Simulation summary

r2SCAN+rVV10 gives the reaction La-O + H2 → La-H + H-O of one molecule with one La-O bond in amorphous-phase LaAlO3 (at one 2.79 Å bond chosen for a low-lying TS, where the attacked La has 6 O neighbors and the leaving O has 4 La, at 87°, 127° and 130° to the bond) (remark: barely checked against measurements; a learned potential made the glass; probably about 0.2 eV too low, to judge by coupled cluster on molecules; the search is unsure in glasses with a metal; the attacked bond doesn't fully break) a transition-state energy relative to the gas-phase molecule and pristine glass of 0.28 eV and an energy barrier relative to the most stable pre-reaction complex at the bond of 0.30 eV.

r2SCAN+rVV10 predicts that the reaction O-H* + MgCp2 → O-Mg(C5H5)* + CpH (first ligand exchange) on hydroxylated TiO2 (anatase) (001), 4.7 terminal OH/nm^2 (surface supercell of 1.28 nm²) (remark: this method missed its lab check on barriers; charge probably enters the slab's conduction band, so it's sensitive to the k-mesh and method) has a transition-state energy relative to the separated reactants of -0.49 eV and a reverse activation energy from the adsorbed products of 0.59 eV.

r2SCAN+rVV10 gives the reaction Si-O + HCl → Si-Cl + H-O of one molecule with one Si-O bond in densified a-SiO2 (one scissile bond of 1.65 Å selected for a low-lying transition state, with 4 O around the target Si and 2 Si around the leaving O, whose other bond is at 116° to it) (remark: barely checked against measurements; the glass is a bond-switching model; probably about 0.2 eV too low, to judge by coupled cluster on molecules) a transition-state energy relative to the gas-phase molecule and pristine glass of 0.74 eV and an energy barrier relative to the most stable pre-reaction complex at the bond of 1.18 eV.

RPBE//r2SCAN+rVV10 predicts that the etch step (*Ge)(*Si)(*SiCl)SiCl + Cl(g) → (*Si)(*SiCl)SiCl2 + *Ge• (Cl• breaking the Si-Ge back bond, from the Si side; Ge in place of one of the site's Si neighbours) on (2×1) Si(100) with Cl on every dimer atom, one each (cell area 1.18 nm²) (remark: r2SCAN+rVV10 missed its lab check on barriers; its electronic state is in doubt; other bonds change too; semilocal DFT tends to lower or remove radicals' barriers; the etchant has already bound at the start; the path was followed in a higher electronic state; the saddle may be that of another motion; without the halogen atom's spin-orbit coupling) has a transition-state energy relative to the separated reactants of 0.19 eV.